First-principles data

Within DFT-r2SCAN, amorphous Si62B38 oxynitride with 37% N (remark: a learned potential made the glass) is found to have a static dielectric constant of 5.10.